Calculations on the aqueous scission of the indium–nitrogen bond in InCl2(H2O)-NHIn(OH)2(H2O) (a molecular model for InN) by HF in the presence of H3O⁺ (3 extra explicit H2O, [preassociated etchant] = 1 M, via initial coordination of the entering group to the metal) with B3LYP-D4/C-PCM (remark: this method missed its lab check; the metal has fewer neighbors than in many solids, so may react far more easily than its film; the metal may hold too few waters; ωB97M-V's barriers on metals are below measured ones; forms with a further bridge, which can be much lower, were left out) yield a Gibbs energy rise at 25 °C (between the two points that set ωB97M-V's barrier) of 75.8 kJ/mol.
Calculations on Mn replacing Mg in orthorhombic ordered Mg0.5Zn0.5O (Pmc2_1, No. 26) (alloy with an ordered atomic arrangement) with DD-RSH-CAM (remark: less sure for a partly filled d or f shell; a charge may not be stable; the host's gap may be too wide; this method missed its lab check) yield a transition level above valence band (+3/+2) of 0.01 eV and a transition level below conduction band (+3/+2) of 5.72 eV.
Calculations on a Cl atom (bonded to Ta; one of 5 alike) of intact adsorbed TaCl5 on Si(100)-(2×1) with one NH2 and one H coadsorbed on each dimer in a non-alternating arrangement along the row (coverage = 0.85/nm2) with PBEsol ΔSCF on r2SCAN+rVV10 geometries (remark: not checked against measurements; less sure, as electrons probably drifted into a level that the hole pulls down) yield a core-level Cl 2p3/2 binding-energy shift (relative to Cl bonded to Ta in gaseous TaCl5, a mean over 5 such atoms) of -2.59 eV.
Calculations on Ta((CH3)3CN)(N(CH3)2)3 + Si2H6 → Ta(SiH3NC(CH3)3)(N(CH3)2)3(SiH3) (addition, gas phase) with r2SCAN-D4//ωB97X-D3(BJ) (remark: not checked against measurements) yield a reaction enthalpy at 298 K of -17.3 kJ/mol.
Calculations on Ir interstitial in a-Na2Si2O5 (net charge 0, mean of the cells) with PBEsol on r2SCAN geometries (remark: not checked against measurements; a learned potential made the glass) yield a barrier to migrate 10 Å from its lowest site of 2.61 eV.
With DD-PBE0 on HSE06 geometries, we obtain for S replacing C complexed with a Si vacancy defect in 4H-carborundum (4H polytype, charge 0, spin 1, on the hexagonal site of C and the hexagonal site of Si, about Cs symmetry, nucleus: Si with 4 C at 1.82 to 1.92 Å, 3.69 Å from the atom with the most spin, mean of 2 alike) (remark: the isotropic part lacks core polarization) an isotropic ²⁹Si hyperfine coupling a of 9.48 MHz and an axial ²⁹Si hyperfine coupling b (A∥ = a + 2b) of -0.49 MHz.
With TASK, we obtain for near-interface O vacancy in SiO2/Si(110) (at a depth of 2.4 Å in amorphous SiO2 from interface 1, 2-fold coordinated by Si) (remark: one site in one model; one charge is only metastable; the same calculation in HSE06 missed its lab check) a transition level above valence band of Si (+1/0) of -3.03 eV.
With DD-r2SCAN, we obtain for Zn replacing B in cubic boron nitride (BN) (F-43m, No. 216) (M_tot = 2 μ_B at q = +1, M_tot = 1 μ_B at q = 0) (remark: such values missed their lab check) a vertical emission energy if radiative (electron capture at charge +1) of 5.83 eV, a vertical photoionization energy (electron release from charge 0) of 6.57 eV, a vertical emission energy if radiative (hole capture at charge 0) of 0.11 eV and a vertical photoionization energy (hole release from charge +1) of 0.85 eV.